Calculations on VPtS3Te in P3m1, no. 156 with DFT-LDA yield a density of states within about 0.2 eV of the Fermi level of 0.467 states/eV per atom, a spin polarisation near the Fermi level of 59.67 % and a largest spin moment on one atom of 1.007 μB.
Calculations on D019 Sc3In with OFR2 yield a density of states within about 0.2 eV of the Fermi level of 1.835 states/eV per atom.
Calculations on CaMgSb in I4/mmm, no. 139 with SCAN yield a density of states within about 0.2 eV of the Fermi level of 0.211 states/eV per atom.
Calculations on ordered ScNiGe0.5Si0.5 in P-6m2, no. 187 with HISS (remark: doubtful) yield a density of states within about 0.2 eV of the Fermi level of 0.383 states/eV per atom.
With rMS-RPBEl, we obtain for TaPtNi2 in I4/mmm a density of states within about 0.2 eV of the Fermi level of 0.392 states/eV per atom and a mean Fermi velocity of 4.437 10⁵ m/s.
With DFT-LDA, we obtain for molybdenum diarsenide in C2/m, no. 12 (started as C2/m) a density of states within about 0.2 eV of the Fermi level of 0.373 states/eV per atom.
Calculations on TaPt2S3Se3 in P3m1, no. 156 (-1.6% uniaxial strain along [1-100]) with HSE06+D3(BJ) yield a density of states within about 0.2 eV of the Fermi level of 0.191 states/eV per atom, an energy relative to the unstrained cell of 2.041 meV/atom and a uniaxial stress, positive in tension of -2.255 GPa.
With SCAN, we obtain for Ta4SnC2As in P-6m2, no. 187 a density of states within about 0.2 eV of the Fermi level of 0.370 states/eV per atom.
With rVV10, we obtain for WHf2S5Te in P3m1, no. 156 a density of states within about 0.2 eV of the Fermi level of 0.490 states/eV per atom, a shear modulus (Hill average) of 18.28 GPa, a Young's modulus (Hill average) of 48.21 GPa, an elastic constant C11 of 109.7 GPa, an elastic constant C12 of 63.95 GPa and an elastic constant C13 of 12.79 GPa.
Calculations on SrPt5 in P6/mmm (+2.4% biaxial strain in the (10-10) plane) with TASK yield a density of states within about 0.2 eV of the Fermi level of 0.568 states/eV per atom.
Calculations on CaY2InN in P4/mmm, no. 123 with DFT-LDA yield a density of states within about 0.2 eV of the Fermi level of 0.249 states/eV per atom.
Calculations on Hf2InC MAX phase in P63/mmc with DFT (PBEsol) yield a density of states within about 0.2 eV of the Fermi level of 0.247 states/eV per atom.
With LDA (VWN), we obtain for Cu3Ti-type Cu3Sn a density of states within about 0.2 eV of the Fermi level of 0.266 states/eV per atom.
With DFT (PBEsol), we obtain for Zr2Co2Au in Immm, no. 71 a density of states within about 0.2 eV of the Fermi level of 0.888 states/eV per atom, a spin polarisation near the Fermi level of -4.06 %, a shear modulus (Hill average) of 45.09 GPa, a Young's modulus (Hill average) of 124.1 GPa, a largest spin moment on one atom of 0.238 μB and a Poisson's ratio (Hill average) of 0.376.
Calculations on NbV2In3 in C2/m, no. 12 with HSE06 hybrid DFT yield a density of states within about 0.2 eV of the Fermi level of 0.531 states/eV per atom.
With DFT-LDA, we obtain for ZrInSi2 in P4/mmm, no. 123 a density of states within about 0.2 eV of the Fermi level of 0.607 states/eV per atom.
Calculations on VRuPtAu in Pmmm, no. 47 with r²SCAN+D3(BJ)-ATM (remark: doubtful) yield a density of states within about 0.2 eV of the Fermi level of 0.752 states/eV per atom, a mean Fermi velocity of 3.321 10⁵ m/s, a spin polarisation near the Fermi level of 71.20 % and a largest spin moment on one atom of 1.651 μB.
With r2SCAN meta-GGA, we obtain for La3Zn2Ga in P4/mmm, no. 123 (+0.75% biaxial strain in the (100) plane) a density of states within about 0.2 eV of the Fermi level of 1.027 states/eV per atom, an energy relative to the unstrained cell of 0.564 meV/atom and a mean in-plane stress, positive in tension of 0.487 GPa.
With r2SCAN meta-GGA, we obtain for BaCuSnSb in Cmcm, no. 63 a density of states within about 0.2 eV of the Fermi level of 0.356 states/eV per atom.
With DFT-LDA, we obtain for Au3AgCu2 in P4/mmm, no. 123 (remark: doubtful: it relaxed to a cell whose proportions differ from the given one's by over 8%) a density of states within about 0.2 eV of the Fermi level of 0.281 states/eV per atom.
Calculations on Y3Ir2Zn in P4/mmm, no. 123 (on the lattice of Y3Ir2Au) with WC (remark: doubtful) yield a density of states within about 0.2 eV of the Fermi level of 0.526 states/eV per atom.
Calculations on ordered Nb0.875Ta0.125 in I4/mmm, no. 139 with OFR2 yield a density of states within about 0.2 eV of the Fermi level of 1.498 states/eV per atom.
Calculations on GaAl3N3As in Cm, no. 8 (at 4 GPa) with LAK yield a density of states within about 0.2 eV of the Fermi level of 0.054 states/eV per atom.
Calculations on Hf5Pt3 in P-4m2 (on the lattice of Ti5Pt3) with rev-vdW-DF2 (remark: doubtful) yield a density of states within about 0.2 eV of the Fermi level of 0.564 states/eV per atom.